First-principles data

| crystal | space group | system | method | remark | A_iso(¹⁷⁷Hf) [MHz] | axial hyperfine constant b of hafnium-177 with A∥ = a + 2b [MHz] |
|---|---|---|---|---|---|---|
| polar orthorhombic HfO2 | Pca2_1 | Vac_O, charge +1, spin 1/2, on the O site with 3 Hf at a mean 2.10 Å, about C1 symmetry, nucleus: Hf with 6 O at 2.03 to 2.18 Å, 3.9 Å from the atom with the most spin | HSE06 | hardly checked against measurements for such a metal; the electron may be partly the host's own; the orbital term is left out, and may be large; the isotropic part lacks core polarization | 96.6 | 7.84 |